clean (110) surface of molybdenum in comparison with amorphous SiO2 bearing 4.1 OH per square nanometer, initial uptake of tetrakis(dimethylamido)molybdenum after the inhibitor aniline (100 Pa; a full layer wherever it stays), precursor partial pressure 10 Pa / transition-state theory on r2SCAN+rVV10 (no better than guessing on published processes) (remark: this method missed its lab check on sticking probabilities; first steps on ideal surfaces, not a film's selectivity; one patch of a glass that a learned potential made; the slab has a lower form; this approach missed its lab check on selectivity; uptake on SiO2 may be too high) / log10 of the uptake rate on Mo(110) over that on SiO2 (150 °C): -20.3 / log10 of the uptake rate on Mo(110) over that on SiO2 (250 °C): -18.2 / log10 of the uptake rate on Mo(110) over that on SiO2 (350 °C): -16.8